With r2SCAN-D4//PBE0-D3(BJ), we obtain for the gas-phase reaction BH2(NHMe) → BH3 + HN=CH2 (remark: not checked against measurements; the saddle lies below the separated products) a HTS − H_reactants at 298 K, single step of 227.3 kJ mol⁻¹.
Calculations on the gas-phase dissociation GeF4(NMe3)⁺ (in loosely held pieces) → GeF4⁺ + NMe3 with ωB97M-V//ωB97X-D3(BJ) (remark: not checked against measurements) yield a 0 K dissociation energy of 7.14 eV.
With ωB97M-V/SMD//B3LYP-D4, we obtain for the third transition state in the aqueous cleavage of the Ge-O bond of Ge(OH)3-OGeH3 (a cluster model of GeO2) by H2O2 (keeping its O-O bond) (3 further explicit waters, etchant at 1 mol/L, associative path; at this point: H transfer) a Ge-O Wiberg bond order (bond to the leaving group) of 0.55, an IAO charge on the central Ge atom of 1.71 e and an IAO partial charge of the leaving oxygen atom of -0.87 e.
With r2SCAN+rVV10, we obtain for a slab model of the orthorhombic Pca21 ZrO2 (011) surface (free-standing, 8 cation layers) (polar axis c, with 1 × (NH2⁻ added on the positive face and H⁺ added on the negative face) per 38 Å² cell) (remark: not checked against measurements) a tensile surface stress along the 5.27 Å in-plane lattice vector (compression negative) of -0.17 N/m, a transverse surface stress (90° to the 5.27 Å cell axis, tensile > 0) of 3.78 N/m and a magnitude of the shear component of the surface stress along the 5.27 Å axis of 0.07 N/m.
With scalar-relativistic r2SCAN, we obtain for an isolated system of one neutral phosphorus atom and one neutral ruthenium atom (lowest electronic state found, positive if the Ru end is positive) a permanent dipole moment (PDM) at R = 0.5 Å of -0.18 D, a permanent dipole moment (PDM) at R = 0.6 Å of 0.35 D, a permanent dipole moment (PDM) at R = 0.7 Å of 0.59 D, a permanent dipole moment (PDM) at R = 0.8 Å of 1.82 D, a permanent dipole moment (PDM) at R = 0.9 Å of 3.22 D and a permanent dipole moment (PDM) at R = 1 Å of 2.55 D.
Calculations on the band of the symmetric N-H stretch of NH2 bonded to Si (one mode per cell) at the reacting site after the step NH3(g) → NH2* + H* (at two bonded surface atoms (bare Si and bare Si)) on Si(110) covered with hydrogen except at the reacting site (1.3 nm² cell) with DFT (PBEsol) (remark: not checked against measurements; the product may have lower forms; rough, from few k-points) yield an IIR per cell (in-plane, x + y) of 52 km/mol.
Calculations on an interstitial Pd atom (Pd_{i}) in zinc-blende aluminum arsenide (space group F-43m) with hybrid DFT (HSE06) (remark: a lower state may be missing; a further charge may be stable; this method missed its lab check) yield a highest stable charge state of 1 e and a lowest stable net charge of 0.00 e.
Calculations on the elementary step RuOF* → RuO* + F* on I-covered Ru(0001) with 5.9 preadsorbed I atoms per nm² (1.02 nm² cell) with RPBE//rev-vdW-DF2 (remark: this method puts whole depositions too far uphill) yield a reaction energy at infinite separation of the adsorbed species of -0.25 eV.
Calculations on slip by [010] on (101) in NiSi (space group Pnma) (between atomic planes 1.36 Å apart, axes b < a < c) with DFT (r2SCAN) (remark: not checked against measurements) yield an unstable SFE with out-of-plane relaxation only of 1574 mJ/m², a fraction of the full slip at which the generalized stacking fault energy peaks, relaxed only along the normal of 0.5 and a peak restoring shear stress from the GSFE curve, normal-only relaxation of 14.94 GPa.
Calculations on monoclinic HfO2, space group P21/c, with La on 6.25% and Nb on 6.25% of cation sites (clamped to the polar phase's (001) plane at -2% biaxial strain, in its own lowest orientation, one quasi-random Hf28La2Nb2O64 cell) with r2SCAN+rVV10 yield a mean Bader charge on La atoms of 2.13 e, a mean Bader charge on Hf atoms of 2.71 e, a mean Bader charge on Nb atoms of 2.88 e and a mean Bader charge on O atoms of -1.34 e.
Calculations on an N atom (in C6H18N3Ti; bonded to 2 C and Ti; one of 2 alike) of the adsorbed product of the step O-H* + Ti(NMe2)4 → O-Ti(NMe2)3* + HNMe2 on amorphous InGaZnO4 with a surface OH density of 6.9 nm⁻² (coverage 0.86 per nm²) with r2SCAN+rVV10 (remark: one small patch, and a learned potential made the glass; the surface is metastable, as it has a lower form; the product may have lower forms) yield a length of the N–C bond of 1.45 angstrom, a length of the N–Ti bond of 1.95 angstrom and a height h above the top non-H atom of the adsorbate-free slab of 2.1 angstrom.
With DFT (r2SCAN), we obtain for an O atom (neighbours Zn at 1.93 Å (which has 4 O), In at 2.09 Å (5 O), In at 2.14 Å (6 O); 2.01 Å from the defect) at an O vacancy (charge +2; the missing O was bonded to 2 In and 2 Zn; nearest metals Zn at 1.8 Å, In at 2.3 Å, Zn at 2.9 Å, In at 2.9 Å and Zn at 3.2 Å) in amorphous In-Ga-Zn-O (In:Ga:Zn = 2:1:2) (remark: such values missed their lab check; a learned potential made the glass) a ¹⁷O C_Q of 6.18 MHz and an asymmetry parameter η of the electric field gradient tensor of 0.24.
Calculations on the water-solvated [Ce(HO2)2(OH)(H2O)4] complex (roughly square antiprismatic, doublet, ligand bound by 2 O and 1 OH, protonated at O and coordinated O; ligand, in any protonation state: peroxide) with ωB97M-V/SMD//B3LYP-D4 with no outer waters yield an intrinsic atomic orbital partial charge on cerium of 1.30 e, an average HO2 ligand charge (IAO) of -0.58 e, a hydroxide ligand IAO charge of -0.57 e, an average IAO charge per water ligand of 0.11 e, a most positive IAO partial charge among the hydrogen atoms of 0.425 e and a spin population at the Ce center of 1.01.
Calculations on gaseous SeO2Cl (name: chlorodioxoselenium) with ωB97M-V//ωB97X-D3(BJ) (remark: not checked against measurements; spin-contaminated) yield a first vertical ionization energy of 11.28 eV.
Calculations on dissociative attachment of an electron to an isolated SnH2(thf) molecule to give SnH(thf) and an atomic hydrogen anion (thf: tetrahydrofuran) with B2GP-PLYP-D3(BJ)//ωB97X-D3(BJ) (remark: not checked against measurements) yield a thermodynamic energy threshold E_thr at 0 K of 2.16 eV.
With hybrid DFT (HSE06), we obtain for an O vacancy holding one H in amorphous In-Ga oxide (In:Ga = 1:5) (mean over sites) (remark: a learned potential made the glass; not checked against measurements) an energy of reaction per H for incorporation of H from H2 gas into the vacancy, q = 0 before and +1 after filling, EF at CBM (negative = exothermic) of -0.01 eV and an energy of reaction per H for incorporation of H from H2 gas into the vacancy, q = +2 before and +1 after filling, EF at CBM (negative = exothermic) of -0.92 eV.